We ran r²SCAN on TiWMn2 (space group No. 225) and found that its total magnetic moment per atom is 0.00 μ_B/atom.

When In2SiO5 (space group Pnnm) is calculated with r2SCAN+rVV10, the shear modulus μ is 47 GPa and the modulus of elasticity is 124 GPa.